Task: estimate the r²SCAN+SOC result for conduction electrons in pyrite-type platinum dibismuthide in Pa-3 (remark: The undoped crystal's own electrons and holes change the coefficient by 10 μV/K or more up to 10²¹ per cm³ at 300 K, up to 10²¹ at 600 K and up to 10²¹ at 900 K, and the second set's often at heavier doping and lower temperature too. Those values, of which some even have their sign reversed, hang on the overlap, and on giving electrons and holes the same relaxation time. HSE06 gives these bands no gap).
Answer: Seebeck coefficient S at T = 900 K and doping concentration 1e+18 cm⁻³ 3 uV/K, Seebeck coefficient S at T = 900 K and doping concentration 1e+19 cm⁻³ 3 uV/K, Seebeck coefficient S at T = 900 K and doping concentration 1e+20 cm⁻³ -1 uV/K and Seebeck coefficient S at T = 900 K and doping concentration 1e+21 cm⁻³ -34 uV/K

Q: What does r²SCAN+SOC give for positive charge carriers (holes) in Cu2MgSiTe3S in Cm (remark: The undoped crystal's own electrons and holes change the coefficient by 10 μV/K or more up to 10¹⁸ per cm³ at 900 K, and the second set's often at heavier doping and lower temperature too. Those values hang on the gap, and on giving electrons and holes the same relaxation time. r2SCAN usually makes a gap too narrow. HSE06 gives these bands a gap of 1.62 eV)?
A: The Seebeck coefficient S at T = 900 K and doping concentration 1e+18 cm⁻³ is 677 uV/K, the Seebeck coefficient S at T = 900 K and doping concentration 1e+19 cm⁻³ is 497 uV/K, the Seebeck coefficient S at T = 900 K and doping concentration 1e+20 cm⁻³ is 309 uV/K and the Seebeck coefficient S at T = 900 K and doping concentration 1e+21 cm⁻³ is 154 uV/K.